DFT results

Within PBE, a neutral cadmium-site vacancy (next to 1 S and 3 Te) in Cd3SSeTe in P3m1, #156 (24-atom supercell) is found to have an average outward displacement of the defect's nearest neighbors of -0.278 angstrom and a maximum change in position of a host atom of 0.330 angstrom.
Within PBE, a neutral Ge vacancy (site 4 of 4) in Ge2Si3 in Imm2 (30-atom cell) is found to have an average outward displacement of the defect's nearest neighbors of -0.231 angstrom and a maximum change in position of a host atom of 0.330 angstrom.
Within PBEsol, a neutral tantalum vacancy defect (site 2 of 3) in TaC in P6$_{3}$mc, No. 186 (36-atom cell) is found to have an average outward displacement of the defect's nearest neighbors of 0.186 angstrom and a maximum change in position of a host atom of 0.397 angstrom.
Within PBE, a neutral germanium vacancy defect (site 1 of 3) in Ge$_{5}$Si$_{9}$ in C2, No. 5 (28-atom cell) is found to have an average outward displacement of the defect's nearest neighbors of -0.382 angstrom and a maximum change in position of a host atom of 0.612 angstrom.
Within PBEsol, a neutral cadmium vacancy defect in MgCdZn$_{2}$S$_{4}$ in P3m1, No. 156 (under +1.5% of biaxial strain in the (0001) plane, 32-atom cell) is found to have an average outward displacement of the defect's nearest neighbors of -0.133 angstrom and a maximum change in position of a host atom of 0.170 angstrom.
A neutral tellurium vacancy defect (next to 3 Sc) in ScGe$_{2}$SbTe$_{5}$ in P3m1, No. 156 (36-atom cell) was studied in r2SCAN+rVV10, where its average outward displacement of the defect's nearest neighbors equals 0.127 angstrom and its maximum change in position of a host atom equals 0.227 angstrom.
Within r²SCAN, a neutral boron vacancy defect (next to 4 P) in B$_{3}$P$_{2}$As in I$\bar{4}$m2, No. 119 (30-atom cell) is found to have an average outward displacement of the defect's nearest neighbors of 0.042 angstrom and a maximum change in position of a host atom of 0.060 angstrom.
Within PBE, a neutral silicon vacancy defect (next to 2 Mo, 5 Si, 2 V and 1 W) in VWMo$_{2}$Si$_{8}$ in I$\bar{4}$m2, No. 119 (24-atom cell) is found to have an average outward displacement of the defect's nearest neighbors of -0.015 angstrom and a maximum change in position of a host atom of 0.101 angstrom.
Within PBEsol, a neutral oxygen vacancy defect in Cu$_{2}$O in Pn$\bar{3}$m, No. 224 (24-atom cell) is found to have an average outward displacement of the defect's nearest neighbors of -0.322 angstrom and a maximum change in position of a host atom of 0.322 angstrom.
Within PBEsol, neutral tin on the silicon site (site 2 of 2) in SnSiGe$_{2}$ in R3m, No. 160 (32-atom cell) is found to have an average outward displacement of the defect's nearest neighbors of 0.146 angstrom and a maximum change in position of a host atom of 0.150 angstrom.
Within PBEsol, a neutral mercury vacancy defect in CsCl-type LiHg (32-atom cell) is found to have an average outward displacement of the defect's nearest neighbors of -0.075 angstrom and a maximum change in position of a host atom of 0.080 angstrom.
Within r2SCAN+D3(BJ), a neutral molybdenum vacancy defect (site 3 of 3) in NbMo$_{3}$Se$_{8}$ in Pmm2, No. 25 (24-atom cell) is found to have an average outward displacement of the defect's nearest neighbors of 0.001 angstrom and a maximum change in position of a host atom of 0.054 angstrom.
A neutral antimony vacancy defect (next to 1 Al and 3 Ga) in GaAl$_{3}$AsSb$_{3}$ in R3m, No. 160 (32-atom cell) was studied in r²SCAN, where its average outward displacement of the defect's nearest neighbors equals -0.180 angstrom and its maximum change in position of a host atom equals 0.630 angstrom.
Within PBE, a neutral silicon vacancy defect in Ge$_{6}$Si in C2/m, No. 12 (56-atom cell) is found to have an average outward displacement of the defect's nearest neighbors of -0.524 angstrom and a maximum change in position of a host atom of 1.817 angstrom.
Within PBE, a neutral Zr vacancy in ZrTiH2 in Pmmm (32-atom cell) is found to have an average outward displacement of the defect's nearest neighbors of -0.188 angstrom and a maximum change in position of a host atom of 0.287 angstrom.
Within PBEsol, a neutral O vacancy (site 1 of 4) in Ba2Hf7O16 in R-3 (25-atom cell) is found to have an average outward displacement of the defect's nearest neighbors of -0.051 angstrom and a maximum change in position of a host atom of 0.081 angstrom.